DFT results

Within PET-MAD-S 1.6 (machine-learned potential), CdBe3S2Te2 in Pm is found to have an E_f of -0.71 eV per atom.